Task: estimate the B2GP-PLYP-D3(BJ)//ωB97X-D3(BJ) result for the gas-phase dissociative ionization e⁻ + Mo(CO)5(PMe3) → Mo(CO)5 + PMe3⁺ + 2 e⁻ (remark: not checked against measurements).
Answer: thermodynamic energy threshold E_thr at 0 K 9.94 eV

Task: estimate the LAK on r2SCAN geometries result for an O atom (bonded to 1 Ga and 3 Zn; 3.73 Å from the defect) at interstitial H (charge -1; as H on metal; nearest metals Zn at 1.7 Å, Zn at 1.8 Å, Ga at 2.5 Å, Zn at 3.1 Å and Ga at 3.3 Å) in amorphous Ga-Zn oxide (Ga:Zn = 1:1) (remark: such values missed their lab check; a learned potential made the glass; usually not the lowest form at this charge).
Answer: oxygen-17 quadrupolar coupling C_Q 2.68 MHz

Q: What does r2SCAN+rVV10 give for MoO2Cl2 adsorbed on bare tungsten(110) (1.13 nm² cell) (remark: the adsorbed molecule has a nearly broken bond)?
A: The closest Mo···W contact, Mo of the molecule to W of the surface is 2.45 Å, the closest O···W contact, O of the molecule to W of the surface is 1.96 Å, the closest Cl···W contact, Cl of the molecule to W of the surface is 2.56 Å, the relative lengthening of the molecule's most elongated Mo-Cl bond upon adsorption is 20 % and the Bader charge of the adsorbate is -2.01 e.

Q: What does transition-state theory on r2SCAN+rVV10 give for the reaction O-H* + O-SiHCl2* → (O)2SiHCl* + HCl (later ligand exchange; following O-H* + SiHCl3 → O-SiHCl2* + HCl; the grafted Si is bonded to one O of the surface) on amorphous SiO2 with 4.1 OH/nm² (1.45 nm² cell) (remark: this method missed its lab check on barriers; one patch of a glass that a learned potential made)?
A: The log k (base 10, s⁻¹), 100 °C is -2.6, the log k (base 10, s⁻¹), 200 °C is 0.4, the log k (base 10, s⁻¹), 300 °C is 2.3 and the log k (base 10, s⁻¹), 400 °C is 3.7.

Q: What does LAK on r2SCAN geometries give for an In atom (bonded to 5 O at 2.04 to 2.16 Å) (the higher in coupling of 2 such) in amorphous In-Ga-O with In:Ga = 1:1 (defect-free, quenched sample 4) (remark: such values missed their lab check, which had only other elements; a learned potential made the glass)?
A: The ¹¹⁵In C_Q is 178 MHz.

Q: What does r2SCAN+rVV10 give for the reaction N-H* + Ru(EtCp)(dmpd) → N-Ru(EtCp)* + Hdmpd (first ligand exchange; dmpd = 2,4-dimethylpentadienyl) on β-Si3N4(0001) with 6.0 NH2 and 6.0 NH per nm² (1.50 nm² cell) (remark: not checked against measurements)?
A: The precursor-state adsorption energy before reaction (negative = bound) is -0.73 eV, the ΔE_rxn from the separated reactants to the separated products is 1.28 eV, the E(separated products, best site found) − E(separated reactants) is 1.16 eV, the reaction energy from separated reactants to adsorbed products, before desorption is 0.62 eV and the energy cost of desorbing the gaseous product from the surface is 0.66 eV.

Task: estimate the HSE06-D3(BJ)//r2SCAN+rVV10 result for the reaction C (adatom) + Si (top layer) → C (top layer) + Si (adatom) (an adatom's exchange into the top layer) on bare Si(001)-(2×1) surface, biaxial strain +3.0% (2.51 nm² cell) (remark: not checked against measurements; a bare dimer is flat rather than buckled in some state; on this stretched face a flat dimer may be lower).
Answer: energy change of the reaction -0.35 eV and ΔE_r to the product at the lowest-energy site found -0.39 eV

Task: estimate the DFT (r2SCAN) result for a Ru interstitial in GaN (remark: this charge state isn't settled).
Answer: shortest Ru–N bond length, q = 0 1.83 Å

Q: What does r2SCAN+rVV10 give for the removal of one surface atom as MoF4(g) on clean Mo(110) surface after uptake of 14.3 F atoms/nm² (0.84 nm² cell) (remark: not checked against measurements; an upper bound)?
A: The lowest-energy removal cost among the sites examined, any ligands taken off the surface is 6.50 eV.

Q: What does harmonic transition-state theory on RPBE//rev-vdW-DF2 give for the loss of one H atom from adsorbed CH2C(CH2)CHO to the Ru(10-11) surface, leaving CH2C(CH2)CO* and H*?
A: The log10 of the forward rate constant in s⁻¹ at 200 °C is 9.0, the log10 of the forward rate constant in s⁻¹ at 300 °C is 9.7, the log10 of the forward rate constant in s⁻¹ at 400 °C is 10.2 and the log10 of the reverse reaction rate per site in s⁻¹ at unit coverages and 300 °C is 7.6.

Task: estimate the DFT (r2SCAN) result for an O atom (bonded to 2 In, 1 Ga and 1 Zn; 3.74 Å from the defect) at an O vacancy (charge +2; the missing O was bonded to 1 In, 1 Ga and 1 Zn; nearest metals In at 2.1 Å, Ga at 2.3 Å, Zn at 2.4 Å, In at 3.0 Å and In at 3.4 Å) in InGaZnO4 in the amorphous state (remark: not checked against measurements; a learned potential made the glass; without the cell's charged background, about 0.2 eV higher per unit of positive charge; with the core hole its sign may differ).
Answer: O 1s binding energy shift without final-state effects, relative to the O average in the defect-free film 0.64 eV and initial-state O 1s core-level binding energy shift relative to the same atom in the defect-free structure 0.16 eV

Task: estimate the BEEF-vdW on rev-vdW-DF2 geometries result for an ordered monolayer of the thiol C12H10S (R-SH → RS* + ½ H2, R = biphenyl-4-yl) on (111) face of bare silver (3.47 molecules per nm², 1 per cell) (remark: not checked against measurements; without the metal adatoms that real thiolates bind).
Answer: grafting energy per molecule from the vapour onto the ungrafted surface (favourable when negative) -0.80 eV

Q: What does hybrid DFT (HSE06) give for the complex formed by a H interstitial and a substitutional Pt impurity in Si (charge 0, spin 1/2, about Cs symmetry)?
A: The spin population summed over all H atoms is 0.01 electrons, the spin population summed over all Pt atoms is 0.20 electrons and the spin population summed over all Si atoms is 0.79 electrons.

Q: What does rev-vdW-DF2//r2SCAN+rVV10 give for the reaction MoOF4 → MoF4* + O* on bare cobalt(0001) (0.84 nm² cell) (remark: r2SCAN+rVV10 missed its lab check on barriers; a higher saddle may lie on the way; a lower path may exist; a structure isn't fully relaxed; the adsorbed molecule has a nearly broken bond)?
A: The reaction barrier from the adsorbed state is 0.70 eV.

Q: What does ωB97M-V//PBE0-D3(BJ) give for the gas-phase reaction Si(NMe2)3(NEtMe) → Si(NHMe)(NMe2)3 + C2H4 (remark: not checked against measurements)?
A: The ΔH‡_298K for a single step is 282.9 kJ/mol, the ΔG‡ (298 K, 1 bar), one step is 285 kJ/mol, the ΔG‡ (500 K, 1 bar), one step is 286 kJ/mol and the ΔG‡ (700 K, 1 bar), one step is 287 kJ/mol.

Task: estimate the r2SCAN+SOC result for In4Rh2Hf5 in Pbam (r2SCAN structure, axes c < a < b).
Answer: Sharvin conductance per unit area through the (111) plane 0.329 ×10¹⁵ S/m²